First-principles data

Q: What does LDA give for Ti3Ge (I-4)?
A: The spin-fluctuation contribution μ_s to the electron-electron repulsion is 0.49.